First-principles data

Formula  Symmetry  System  Theory  Remark  Result
GaAl6As7  #119  neutral arsenic vacancy (V_As) (site 1 of 4), 28-atom cell, from the pure elements  SCAN+rVV10  doubtful: it includes the strain energy of another functional's geometry  formation energy 3.67 eV
Cu2CdSnS4  Pmn21  Br substituting for S (site 1 of 3), 1 in 16  r²SCAN  -  total spin magnetic moment of the cell 0.926 Bohr magnetons; maximum local spin moment 0.152 Bohr magnetons
Ca3Pd2Au  #123  -  PBEsol  -  lowest zone-centre optic mode frequency (negative when imaginary) 57.07 cm-1
InSn2Te4(110)  #122  11.1 Å film  HSE06  doubtful  WF 4.60 eV
Ta2MoSi2C5  #156  gallium on the silicon site (Ga_Si) (site 1 of 2), 1 in 8  r²SCAN-L  doubtful: it includes the strain energy of another functional's geometry  substitutional energy 0.41 eV
V3P  #82  neutral hydrogen interstitial (H_i), 32-atom cell  vdW-DF2  -  near-Fermi-level density of states (DOS, window half-width ≈ 0.4 eV) 0.869 states/eV per atom
Al2BAs3  I-4m2  (100) surface, 3.8 Å film  SCAN+rVV10  -  theoretical Eg (direct) 1.383 eV
CrBO4(100)  #82  4.6 Å film  HSE06  -  surface energy per unit area 0.53 J/m^2